Simulation summary

•In≡P2O dangling bond with an added H, near the HfO<sub>2</sub>/InP(001) interface with In termination, within InP at 1.0 Å from interface 2, formed by HfO<sub>2</sub> and the lower InP(001) surface ending in a cation plane
functional: HISS
remark: one site in one model; shallow levels aren't counted; a lower structure may be missing; a form with H as a separate proton is probably lower
thermodynamically stable charge state for all Fermi levels in the InP gap: 0.00 e